DFT results

Task: estimate the DFT-PBEsol result for antifluorite K₂Se in Fm3̄m (+1.5% isotropic strain within the (001) plane) (remark: without LO-TO splitting).
Answer: ω_max(Γ) 121 cm⁻¹

Q: What does DFT-PBEsol give for rhombohedral Cd₂Cs₂Br₃F₃ in R3̄m?
A: The bulk modulus B_0 is 41 GPa.

Q: What does PET-OMAD-S (machine-learned potential) give for half-Heusler BiCuMg in F4̄3m (+1.5% isotropic strain within the (110) plane)?
A: The lowest optical phonon frequency at Γ (imaginary shown as negative) is 129.1 cm⁻¹.

Task: estimate the AM05 result for orthorhombic AlRe₂B₂ in Cmmm.
Answer: DOS near E_F (about ±0.2 eV) 0.306 states/eV per atom

Q: What does MACE-MPA-0 (machine-learned potential) give for tetragonal ordered Cd₀.₅Zn₀.₅O in P4̄m2?
A: The enthalpy of formation is -1.33 eV per atom.

Task: estimate the DFT-r2SCAN result for an atomically thin sheet of GeSb₂S₂Te₂ (isotropic in-plane strain of +1.6%) (remark: doubtful).
Answer: ionization potential (IP) 6.48 eV

Q: What does Stillinger-Weber (force field) give for monoclinic Hg₂CdS₃ in Cm (-3% (100) biaxial strain, out-of-plane dimension fixed)?
A: The strain energy per atom is 22.89 meV/atom and the ⟨σ_∥⟩ (tension positive) is -5.160 GPa.

Q: What does r²SCAN+rVV10 give for trigonal W₃NbSe₄Te₄ in P3m1?
A: The volume per atom is 23.5 Å3/atom.